Calculated properties

gas-phase reaction Si(OMe)3(OEt) → SiH(OMe)3 + MeCHO by ωB97M(2)//PBE0-D3(BJ) (remark: not checked against measurements) => ΔH^‡(298 K), single step 305.0 kJ/mol
substitutional defect Sn_Mo in an unsupported 2H-MoTe<sub>2</sub> sheet one monolayer thick by r2SCAN+rVV10 (remark: such values missed their lab check) => trap level E<sub>t</sub> − E<sub>v</sub> (1-/2-) 1.39 eV, trap depth E<sub>c</sub> − E<sub>t</sub> (1-/2-) -0.22 eV, absolute (-1/-2) transition level (vacuum level = 0) -3.68 eV
HF on an a-Al<sub>2</sub>O<sub>3</sub> slab with a surface density of 7.2 F per nm², molecular adsorbate, areal density 0.90 nm⁻² by RPBE-D3//r2SCAN+rVV10 (remark: not checked against measurements; one small patch, and a learned potential made the glass; the surface is metastable, as it has a lower form; at best metastable, as a reacted form is lower in r2SCAN+rVV10; a bond of the surface opens) => E<sub>ad</sub> (negative values indicate attraction to the surface) -0.79 eV
amorphous RuO<sub>2</sub> film on Ru(0001) bearing 3.8 OH/nm² (model of the native oxide on Ru), reaction HfCl4 → HfCl3* + Cl*, slab cell with a surface area of 1.57 nm² by optB88-vdW//r2SCAN+rVV10 (remark: not checked against measurements; a structure isn't fully relaxed; its electronic state is in doubt; one patch of a glass that a learned potential made) => ΔE<sub>rxn</sub> (separated reactants → adsorbed products) -2.27 eV
the aqueous cleavage of the Si-F bond of Si(OSiH3)2(OH)-F (a cluster model of fluorinated SiO2) by water (helped by HF), 3 further explicit waters, etchant at 1 mol/L, associative path by ωB97M-V/SMD//B3LYP-D4 (remark: this method missed its lab check; the change with temperature is unreliable) => maximum Gibbs energy rise from the reactants or any minimum to a later transition state at 80 °C 88.0 kJ/mol, base-10 logarithm of the per-bond Eyring rate in s⁻¹ at 80 °C and an etchant concentration of 1 mol L⁻¹ -0.2
Ga<sub>2</sub>O<sub>3</sub> (amorphous), O atom (bonded to 3 Ga; 3.26 Å from the defect) at interstitial H (charge +1; as a hydroxyl; nearest metals Ga at 2.4 Å, Ga at 2.5 Å, Ga at 2.6 Å, Ga at 2.7 Å and Ga at 3.2 Å) by DFT (r2SCAN) (remark: such values missed their lab check; a learned potential made the glass) => NQCC C_Q for ¹⁷O 7.19 MHz, η<sub>Q</sub> 0.27
trinickel silicide (Pm-3m, cubic), diffusion of interstitial O by r2SCAN+rVV10 + harmonic transition-state theory on rescaled r2SCAN geometries and vibrations (remark: not checked against measurements) => log10 of the diffusion coefficient in m²/s at 100 °C -18.6, log10 of the diffusion coefficient in m²/s at 400 °C -13.1, log10 of the diffusion coefficient in m²/s at 800 °C -10.5, Arrhenius activation energy E<sub>a</sub> of diffusion at 400 °C 0.92 eV, log10 D<sub>0</sub> (D<sub>0</sub> in m²/s, T = 400 °C) -6.2
gaseous SOF2, name: thionyl fluoride by binary-encounter-Bethe (BEB) theory on Hartree-Fock orbitals with an ωB97M-V threshold (remark: not checked against measurements) => electron-impact total ionization cross section (TICS) at 15 eV 0.134 Å², electron-impact total ionization cross section (TICS) at 20 eV 0.673 Å², electron-impact total ionization cross section (TICS) at 30 eV 2.30 Å², electron-impact total ionization cross section (TICS) at 50 eV 4.23 Å², electron-impact total ionization cross section (TICS) at 70 eV 5.07 Å², electron-impact total ionization cross section (TICS) at 100 eV 5.46 Å²
amorphous multicomponent oxide with In, Ga and Zn cations in a mole ratio of 1:1:2, O atom (bonded to 2 In and 2 Zn; 3.68 Å from the defect) at interstitial H (charge +1; as a hydroxyl; nearest metals Zn at 2.5 Å, Zn at 2.6 Å, In at 2.8 Å, Zn at 2.8 Å and Zn at 2.9 Å) by HSE06 on r2SCAN geometries (remark: such values missed their lab check; a learned potential made the glass) => NQCC C_Q for ¹⁷O -3.93 MHz
Ru(0001) surface with an adatom, reaction Ru(hfac)2* + Hhfac(g) → Ru(hfac)3* + 0.5 H2(g) at the added Ru atom (originally bonded to 3 Ru), A = 1.57 nm² per surface cell by r2SCAN+rVV10 (remark: not checked against measurements; crowded by its periodic images; its electronic state is in doubt) => ΔE<sub>uptake</sub> of the ligand -1.44 eV
adsorbed MoOBr<sub>2</sub> on β-phase Mo<sub>2</sub>N(001) with a mixed Mo–N termination by detailed balance with unit sticking on RPBE//rev-vdW-DF2 (remark: the same calculation in rev-vdW-DF2 missed its lab check on binding energies; some starts fell apart, so it may be short-lived) => log10(k<sub>d</sub>/s⁻¹) for desorption at 200 °C -13.2, log10(k<sub>d</sub>/s⁻¹) for desorption at 300 °C -7.6, log10(k<sub>d</sub>/s⁻¹) for desorption at 400 °C -3.7
clean Si(100)-p(2×2) with buckled dimers, C atom (bonded to 3 F and C) of intact adsorbed CF3COOH, coverage = 0.85/nm2 by PBEsol ΔSCF on r2SCAN+rVV10 geometries (remark: at best metastable, as a reacted form is lower; less sure, as electrons probably drifted into a level that the hole pulls down) => C 1s binding energy (referenced to the vacuum level of the adsorbate-free surface, calibrated to one measured line) 296.53 eV
W_3 on Ge(100)-(2×1) fully terminated by H at one H per dimer atom, putative ground state, reactive adsorption included by DFT (PBEsol) (remark: the same calculation in r2SCAN+rVV10 missed its lab check; may include a change of the surface itself; it reacts with the surface, and a lower structure may well be missing) => energy per atom to break the cluster up completely into isolated adatoms on the surface 1.42 eV, formation energy per atom with respect to bulk metal 2.10 eV, cluster binding energy per atom with respect to atoms in vacuum (> 0 if bound) 7.05 eV
Si<sub>3</sub>N<sub>4</sub> (amorphous, 4.3 NH<sub>2</sub> + 4.3 NH per nm²), surface N atom (bonded to 2 H and Si, and to W of the adsorbate; level with the adsorbate-free surface's top heavy atom) beside intact adsorbed WF6, coverage = 0.86/nm2 by PBEsol ΔSCF on r2SCAN+rVV10 geometries (remark: its lab check passed, but had no case like this; one small patch, and a learned potential made the glass; the surface is metastable, as it has a lower form; partly dissociated, with a bond stretched by over 18%) => N 1s binding energy (referenced to the vacuum level of the adsorbate-free surface, calibrated to one measured line) 403.55 eV, N 1s binding energy shift relative to the substrate peak 2.38 eV
Sc-doped wurtzite GaN with Sc on 25% of cation sites, zero stress, one Ga<sub>36</sub>Sc<sub>12</sub>N<sub>48</sub> special quasirandom structure (SQS) by DFT (r2SCAN) (remark: not checked against measurements) => static dielectric constant perpendicular to c at fixed strain 10.46, ε<sub>33</sub>^S (static) 12.57
gas-phase dissociative electron attachment e⁻ + Sn(SMe)4 → Sn(SMe)3⁻ + SMe by B2GP-PLYP-D3(BJ)//ωB97X-D3(BJ) (remark: not checked against measurements) => thermodynamic threshold energy at 0 K -0.12 eV